Calculations on an O atom (bonded to 1 In, 1 Ga and 2 Zn at 1.95 to 2.14 Å) in low-density a-InGaZnO₄ (ρ = 5.53 g/cm³) (quenched structure 7, no defects) with r²SCAN (remark: such values missed their lab check; a learned potential made the glass) yield a quadrupole coupling C_Q of ¹⁷O of 1.95 MHz and a field-gradient asymmetry η of 0.76.
With rev-vdW-DF2, we obtain for cyclo[CCCHCHCH]* → CCHCHCHC* on the Al/Sc-terminated (111) surface of Al₃Sc (remark: not checked against measurements) a reaction energy (each species adsorbed separately) of 0.82 eV.
Calculations on the reaction 1/2 Cl2(g) → Cl(surface) on Si(111), with one Cl on each top Si atom, after adsorbing 6.9 Cl per nm² (1.15 nm² cell) with rev-vdW-DF2//r²SCAN+rVV10 (remark: r2SCAN+rVV10 missed its lab check on metals; a rebuilt layer, which a real surface needn't reach) yield a mean reaction energy (from zero up to this coverage) of -1.15 eV and a mean reaction energy (from 5.2 per nm² up to this coverage) of -1.40 eV.
Calculations on an O atom (neighbours Ga at 1.86 Å (which has 4 O), In at 2.08 Å (5 O), In at 2.09 Å (5 O)) in non-crystalline In–Ga–Zn oxide with [In]:[Ga]:[Zn] = 1:1:2 (pristine, quenched model 3, 1 eV broadening, energies calibrated against the measured ZnO peak) with LAK with a full core hole on r²SCAN geometries (remark: not checked against measurements; a learned potential made the glass) yield a peak cross-section of the O K-edge absorption (the only peak) of 1.21 Mb.
With r²SCAN, we obtain for an O atom (bonded to 3 Ga; 2.74 Å from the defect) at interstitial H (charge +1; as a hydroxyl; nearest metals Ga at 2.5 Å, In at 2.7 Å, Ga at 2.8 Å, Zn at 2.8 Å and In at 2.9 Å) in non-crystalline In–Ga–Zn oxide with [In]:[Ga]:[Zn] = 2:2:1 (remark: not checked against measurements; a learned potential made the glass; without the cell's charged background, about 0.2 eV higher per unit of positive charge; with the core hole its sign may differ) an initial-state O 1s binding-energy shift (relative to its element's mean in the defect-free film) of -0.21 eV and an initial-state O 1s binding-energy shift (relative to the same atom without the defect) of 0.00 eV.
With r²SCAN+rVV10 + SOC, we obtain for substitutional Sb on the W site in freestanding 2H-WSe₂ monolayer (remark: such values missed their lab check) a transition level above valence band (-1/-2) of 1.86 eV, a transition level below conduction band (-1/-2) of -0.45 eV and a transition level relative to the vacuum level (-1/-2) of -3.23 eV.
With r²SCAN, we obtain for F-doped amorphous In-Zn-O (one F_O, In:Zn = 2:1) (site: O, original bonds: In 2.10/2.18/2.26/2.26 Å, Fermi level: CBM, reference states: ½F₂ and ½O₂) (remark: a learned potential made the glass; not checked against measurements; one site in one model) a formation energy (charge +1) of -1.76 eV.
Calculations on dissolved Ni in Ta4N3 (I4/mmm) (an ordered alloy, rich limits set by the pure elements or spontaneous vacancies, ignoring other compounds) with optB86b-vdW on r²SCAN geometries (remark: the same calculation in r2SCAN missed its lab check) yield an equilibrium activation energy of diffusion by Ta vacancies, from its most stable site (Ta-rich) of 4.51 eV and an equilibrium activation energy of diffusion by Ta vacancies, from its most stable site (N-rich) of 3.72 eV.
With HSE, we obtain for the C-vacancy pair (C_N–V_N) in sinoite (Si₂N₂O) (charge -1, spin 1/2, about C1 symmetry, nucleus: Si with 1 O at 1.64 Å and 2 N at 1.72 to 1.75 Å, with the most spin) (remark: the isotropic part lacks core polarization) a principal ²⁹Si hyperfine value (smallest in size) of -755 MHz, a principal ²⁹Si hyperfine value (middle in size) of -756 MHz and a principal ²⁹Si hyperfine value (largest in size) of -896 MHz.
With ωB97M-V/C-PCM//B3LYP-D4 with no outer waters and a literature proton hydration energy, we obtain for H⁺ release from aqueous [VO(C₂HO₄)(OH)(H₂O)₂]⁺ to form dissolved [VO(C₂O₄)(OH)(H₂O)₂] (ligand, in any protonation state: oxalate) (remark: the same calculation in ωB97M-V/SMD missed its lab check) a pKa at 25 °C of -14.6.
Calculations on zirconium-doped, cation-deficient Al₀.₇₅Sc₀.₂₅N, hexagonal BN-like polymorph with planarity enforced, 12.5% dopant and 4.17% compensating vacancies on cation sites (zero external stress, random alloy modelled by one Al₂₈Sc₁₂Zr₆N₄₈ SQS) with r²SCAN+rVV10 yield an effective coordination number of N of 4.2 and a mean bond length of N of 2.013 Å.
Calculations on a free-standing (0001) film of 5 cation layers cut from layered hexagonal (P63/mmc) GaN (indexed on a 3.3 × 3.3 × 4.7 Å cell, bare) with HSE06 on r²SCAN+rVV10 geometries (remark: not checked against measurements) yield a surface energy (mean of both faces) of 0.32 J/m2, an energy relative to the bulk wurtzite (P63mc) phase of 568.8 meV per cation, an energy of the crystal that it was cut from relative to the bulk wurtzite (P63mc) phase of 493.2 meV per cation and a magnitude of the difference between its faces' vacuum levels of 0.02 eV.
With B2GP-PLYP-D3(BJ)//ωB97X-D3(BJ), we obtain for the gas-phase dissociative electron attachment e⁻ + SiH2(NMe2)2 → SiH2(NMe2)⁻ + NMe2 (remark: not checked against measurements) a thermochemical threshold energy at 0 K of 2.96 eV.
With r²SCAN, we obtain for interstitial Ru in monoclinic HfO2 (P21/c) (net spin 1 μB at charge +1 and 0 μB at charge 0) (remark: the host also self-traps holes; such barriers missed their lab check, and real ones can be far lower) a Marcus capture barrier (hole capture at charge 0) of 1.34 eV.
Calculations on a Sn atom (in Cl2Sn; bonded to 2 Cl, and to Si of the surface) of reacted SnCl4 (split into Cl2Sn (on Ni and Si) and 2 × Cl (on Si)) on pristine (010) facet of Pnma NiSi (smallest lattice constant b) (adsorbate coverage of 0.89 per nm²) with r²SCAN ΔSCF on r²SCAN+rVV10 geometries (remark: not checked against measurements; the thin slab distorts; the surface is metastable, as it has a lower form; other products may be lower) yield a core-level Sn 3d5/2 binding-energy shift (relative to Sn bonded to 4 Cl in gaseous SnCl4, after adding the adsorbate-free surface's work function) of -4.58 eV, an initial-state part of the Sn 3d5/2 shift (relative to Sn bonded to 4 Cl in gaseous SnCl4, after adding the adsorbate-free surface's work function) of -1.98 eV and a final-state (screening) part of the Sn 3d5/2 shift (relative to Sn bonded to 4 Cl in gaseous SnCl4, after adding the adsorbate-free surface's work function) of -2.60 eV.
Calculations on HCO on the Ru/Si-terminated CsCl-type RuSi(110) surface with rev-vdW-DF2 yield a net Bader charge on the adsorbate of -0.36 e, a work function change on adsorption (one adsorbate per 0.97 nm²) of -0.16 eV and a highest harmonic wavenumber of the adsorbate of 2844 cm-1.
With RPBE, we obtain for the tungsten (110) surface with a quarter of its top-layer atoms replaced by manganese (remark: the added element's arrangement is assumed) a work function of 4.57 eV.
With r²SCAN, we obtain for missing O atom with H added, near the boundary of amorphous Al₂O₃ on amorphous InGaZnO₄ (z = 6.6 Å into amorphous InGaZnO₄, with z = 0 at interface 2) (remark: one site in one model; a lower structure may be missing; the passivant doesn't stay bonded at the defect; includes a wider rearrangement of the stack; not checked against measurements) a binding energy (positive if bound) relative to a free H atom (charge +2 before and after) of 1.92 eV, a binding energy (positive if bound) relative to a free H atom (Fermi level at the VBM of amorphous InGaZnO4) of 4.59 eV, a binding energy (positive if bound) relative to a free H atom (Fermi level at mid-gap of amorphous InGaZnO4) of 3.83 eV and a binding energy (positive if bound) relative to a free H atom (Fermi level at the CBM of amorphous InGaZnO4) of 3.08 eV.
Calculations on orthorhombic Pca2_1 Hf₀.₅Zr₀.₅O₂ with La and Ce on 6.25% and 3.12% of the cation sites and compensating V_O on 1.56% of the O sites (fully relaxed, one Zr₁₅Hf₁₄La₂CeO₆₃ special quasirandom structure (SQS), single-domain, x_1 along the long axis and x_3 along P, with P referenced to fluorite) with HSE (remark: not checked against measurements) yield an elastic constant C11 of 320 GPa, an elastic constant C22 of 376 GPa, an elastic constant C33 of 380 GPa, an elastic constant C23 of 128 GPa, an elastic constant C13 of 100 GPa and an elastic constant C12 of 125 GPa.
Calculations on the gas-phase reaction NH2CH2CH2NH2 → CH2CH2NH2 + NH2 with ωB97M(2)//PBE0-D3(BJ) (remark: not checked against measurements) yield a reaction enthalpy at 298 K of 368.6 kJ/mol.
Calculations on the ligand transfer F* + AlCl(CH3)2 → Cl* + AlF(CH3)2, which hands Cl to a top Al atom (originally bonded to 3 O and 3 F; already with 2 Cl in place of as many F) on fluorinated α-Al₂O₃(0001), θ(F) = 15.3 nm⁻² (1.37 nm² surface cell) with ωB97M-V//r²SCAN+rVV10 (remark: r2SCAN+rVV10 missed its lab check on barriers; a lower path may exist; a surface atom is also pulled from its site; the product has a lower form) yield an overall barrier (largest rise from any state to a later one, desorption included) of 2.22 eV.
With scalar-relativistic MP2, we obtain for a two-atom system of uncharged N and As in free space (lowest-lying state found, classical elastic scattering, repulsive part of the interaction, vs. relative kinetic energy) (remark: not checked against measurements; less sure, as one determinant describes the pair poorly) a momentum-transfer cross section (at 1000 eV) of 0.629 Å² and a momentum-transfer cross section (at 3000 eV) of 0.275 Å².
With r²SCAN + Boltzmann transport, we obtain for YNi4B (P6/mmm) (remark: this method missed its lab check) a phonon-limited resistivity at 373 K (along a) of 37.0 μΩ cm, a phonon-limited resistivity at 373 K (along c) of 12.9 μΩ cm and a phonon-limited resistivity at 373 K (averaged over directions) of 22.8 μΩ cm.
Calculations on the aqueous cleavage of the Sn-O bond of Sn(OH)3-OGa(OH)2(H2O) (a cluster model of an oxide of In, Ga, Zn or Sn, such as IGZO or ITO) by H3PO4 (extra explicit waters: 3, etchant: 1 M, path: new group binds to the metal first) with ωB97M-V/C-PCM//B3LYP-D4 (remark: this method missed its lab check; rough, as its top isn't a saddle; the metal has fewer neighbors than in many solids, so may react far more easily than its film; the metal may hold too few waters; ωB97M-V's barriers on metals are below measured ones; forms with a further bridge, which can be much lower, were left out) yield a Gibbs energy barrier at 25 °C (largest rise from the reactants or any minimum reached first) of 92.0 kJ/mol and a log10 of the Eyring rate per bond in s⁻¹ (25 °C, 1 mol/L of etchant) of -3.3.
Calculations on Mg in an interstitial position in ZrO₂ (P4₂/nmc, No. 137) (under the most favourable growth conditions for the dopant, Δμ_Mg = -0.61 eV relative to the elemental phase) with r²SCAN with HSE06 band edges + a polaron self-interaction correction (remark: a lower state may be missing; not checked against measurements) yield a formation energy with Fermi level at valence band top (charge +1) of -0.57 eV.
Calculations on Si nitride Si-N bond cleavage by F⁻ (Si(NH₂)₂(OH)-NH₂ cluster, water as solvent) (1 M etchant, 3 more waters treated explicitly, associative channel) with LC-ωPBE-D3(BJ)/SMD//B3LYP-D4 (remark: this method missed its lab check; ωB97M-V's Si-N barriers are far below those from measured etch rates) yield a Gibbs energy barrier at 25 °C (largest rise from the reactants or any minimum reached first) of 65.0 kJ/mol and a log10 of the Eyring rate per bond in s⁻¹ (25 °C, 1 mol/L of etchant) of 1.4.
With r²SCAN ΔSCF, we obtain for a hydroxyl's O at an O vacancy holding two H (charge +2) in non-crystalline In–Ga–Zn oxide with [In]:[Ga]:[Zn] = 3:1:1 (remark: a learned potential made the glass) a scatter (1σ) of the core-level O 1s binding-energy shift (over 4 sites) of 0.64 eV.
Calculations on the gas-phase dissociative ionization e⁻ + NbMe3 → NbMe2⁺ + CH3 + 2 e⁻ with B2GP-PLYP-D3(BJ)//ωB97X-D3(BJ) (remark: not checked against measurements) yield a thermochemical threshold energy at 0 K of 9.35 eV.
With PBEsol + dilute-defect thermodynamics, we obtain for antisite Cu on the Al sublattice in Cu₂Al₃ (P3̄m1, No. 164) (Wyckoff site with 1 equivalent positions per conventional cell, oriented site-symmetry symbol -3m.) (remark: not checked against measurements) an effective (Arrhenius) formation energy at 300 °C (stoichiometric crystal) of 0.20 eV, an effective (Arrhenius) formation energy at 300 °C (0.2 at.% excess Al) of 0.25 eV and an effective (Arrhenius) formation energy at 300 °C (0.2 at.% excess Cu) of 0.15 eV.
With optB88-vdW//rev-vdW-DF2, we obtain for SiF₃N(CH₃)₂_ads → SiF₂N(CH₃)₂_ads + F_ads on silicon-terminated NiSi₂(111) (remark: the same calculation in rev-vdW-DF2 missed its lab check; DFT didn't follow the whole path) an activation barrier from the adsorbed reactant of 0.60 eV and an energy of the transition state relative to the gas-phase reactant of -0.01 eV.
Calculations on the reaction [C4H9S]* + MoCl5 → Cl* + [C4H9S]MoCl4 at a full inhibitor layer of butanethiol (bound by BuSH + OH* → C4H9S* + H2O; 3.1 per nm²), less one molecule per cell, on amorphous Ta₂O₅ with 4.7×10¹⁴ OH/cm² (lateral cell area 1.27 nm², under 10 Pa of gas) with transition-state theory on rev-vdW-DF2//r²SCAN+rVV10 (remark: not checked against measurements; one patch of a glass that a learned potential made; the slab has a lower form; with estimated vibrations) yield a log10 of the reaction probability per collision (400 °C) of 0.0.
Calculations on wurtzite AlN co-doped with Ca (16.7% of cation sites) and Si (16.7% of cation sites) (zero external stress, random alloy modelled by one Al₃₂Ca₈Si₈N₄₈ SQS) with r²SCAN+rVV10 yield a mean Bader charge of Al of 2.49 e, a mean Bader charge of Ca of 1.43 e, a mean Bader charge of Si of 3.12 e and a mean Bader charge of N of -2.42 e.